{"compound": "infinite-layer CaCuO2", "method": "r²SCAN-L", "volume per atom [Å^3/atom]": 11.7}
{"compound": "GaAlBi2 intermetallic", "space_group": "Pmm2, No. 25", "system": "(001) biaxial strain, ε = -3%", "method": "GGA-PBEsol", "volume per atom [Å^3/atom]": 31.0}